Simulation summary

Compound; Case; Functional; Remark; Result
the aqueous equilibrium [Ga(H2O)6]³⁺ + P2O7⁴⁻ ⇌ [Ga(HP2O7)(OH)(H2O)3]⁻ + 2 H2O; ligand, in any protonation state: pyrophosphate; r2SCAN-D4/SMD//B3LYP-D4 with no outer waters; "the same calculation in ωB97M-V/SMD missed its lab check; the method's mean absolute error on like measurements is 8.8 log units"; log10 of the association constant at 25 °C 49.1
solution equilibrium [Fe(H₂O)₆]^3+ + C₃H₆NO₃^- <=> [Fe(C₃H₆NO₃)(H₂O)₄]^2+ + 2 H₂O with water as the solvent; ligand, in any protonation state: L-serinate; r2SCAN-D4/SMD//B3LYP-D4 with 12 explicit outer waters; "the same calculation in ωB97M-V/SMD missed its lab check; the method's mean absolute error on like measurements is 1.9 log units"; log10 of the association constant at 25 °C 13.8
the aqueous equilibrium [Ru(H2O)6]³⁺ + C3H2O4²⁻ ⇌ [Ru(C3H2O4)(H2O)4]⁺ + 2 H2O; ligand, in any protonation state: malonate; ωB97M-V/SMD//B3LYP-D4 with 12 explicit outer waters; "this method missed its lab check; the method's mean absolute error on like measurements is 1.8 log units"; "log10 of the association constant at 25 °C 12.9; ΔG° of reaction at 25 °C -73.4 kJ/mol"
the aqueous equilibrium [Co(H2O)6]²⁺ + C6H4O2²⁻ ⇌ [Co(C6H4O2)(H2O)4] + 2 H2O; ligand, in any protonation state: catecholate; PBE0-D3(BJ)/SMD//B3LYP-D4 with 12 explicit outer waters; "the same calculation in ωB97M-V/SMD missed its lab check; the method's mean absolute error on like measurements is 2.2 log units"; log10 of the association constant at 25 °C 16.1
reaction [Fe(H₂O)₆]²⁺ + C₆H₄O₂²⁻ ⇌ [Fe(C₆H₄O₂)(H₂O)₄] + 2 H₂O in aqueous solution; ligand, in any protonation state: catecholate; PBE0-D3(BJ)/SMD//B3LYP-D4 with no outer waters; "the same calculation in ωB97M-V/SMD missed its lab check; the method's mean absolute error on like measurements is 8.8 log units"; log10 of the association constant at 25 °C 24.0
reaction [Zn(H₂O)₆]²⁺ + C₆H₄O₂²⁻ ⇌ [Zn(C₆H₄O₂)(H₂O)₄] + 2 H₂O in aqueous solution; ligand, in any protonation state: catecholate; r2SCAN-D4/SMD//B3LYP-D4 with no outer waters; "the same calculation in ωB97M-V/SMD missed its lab check; the method's mean absolute error on like measurements is 8.8 log units"; log10 of the association constant at 25 °C 23.7
reaction [GaF₂(H₂O)₄]⁺ + F⁻ ⇌ [GaF₃(H₂O)₃] + H₂O in aqueous solution; -; PBE0-D3(BJ)/SMD//B3LYP-D4 with no outer waters; "the same calculation in ωB97M-V/SMD missed its lab check; the method's mean absolute error on like measurements is 8.8 log units"; log10 of the association constant at 25 °C 17.4
aqueous-phase ligand exchange [Ru(C₂O₄)(H₂O)₄]⁺ + C₂O₄²⁻ → [Ru(C₂O₄)₂(H₂O)₂]⁻ + 2 H₂O; ligand, in any protonation state: oxalate; ωB97M-V/C-PCM//B3LYP-D4 with no outer waters; the same calculation in ωB97M-V/SMD missed its lab check; log10 of the association constant at 25 °C 29.7
complexation equilibrium [Zn(H₂O)₆]²⁺ + C₂H₃O₂⁻ ⇌ [Zn(C₂H₃O₂)(H₂O)₅]⁺ + H₂O in water; ligand, in any protonation state: acetate; ωB97M-V/SMD//B3LYP-D4 with 12 explicit outer waters plus a DLPNO-CCSD(T) correction found without them; "the same calculation in ωB97M-V/SMD missed its lab check; the method's mean absolute error on like measurements is 2.3 log units"; log10 of the association constant at 25 °C 2.9
the aqueous equilibrium [ZrCl(H2O)7]³⁺ + Cl⁻ ⇌ [ZrCl2(H2O)6]²⁺ + H2O; -; DLPNO-CCSD(T)/CBS//B3LYP-D4 plus ωB97M-V/SMD solvation with no outer waters; "the same calculation in ωB97M-V/SMD missed its lab check; the method's mean absolute error on like measurements is 9.5 log units"; log10 of the association constant at 25 °C 11.2
the aqueous equilibrium [RhCl(H2O)5]²⁺ + Cl⁻ ⇌ [RhCl2(H2O)4]⁺ + H2O; -; PBE0-D3(BJ)/SMD//B3LYP-D4 with no outer waters; "the same calculation in ωB97M-V/SMD missed its lab check; the method's mean absolute error on like measurements is 8.8 log units"; log10 of the association constant at 25 °C 14.6
[ZrCl₃(H₂O)₄]⁺(aq) + Cl⁻(aq) ⇌ [ZrCl₄(H₂O)₂](aq) + 2 H₂O; -; r2SCAN-D4/SMD//B3LYP-D4 with 12 explicit outer waters; "the same calculation in ωB97M-V/SMD missed its lab check; the method's mean absolute error on like measurements is 1.9 log units"; log10 of the association constant at 25 °C -5.0